At the DFT (PBEsol) level, MgHgTe₂ in No. 122 shows a volume of 34 Å^3/atom.
According to DFT-LDA, ZnSnN₂ (zinc tin nitride) in No. 166 has a volume of 11 Å^3/atom.